compound	symmetry	functional	remark	enthalpy of formation [eV atom⁻¹]
zirconium sulfocarbide MAX phase	-	HSE06	doubtful: it includes the strain energy of another functional's geometry	-1.55
hexagonal HfZrNbN3	P63mc	r2SCAN	-	-1.67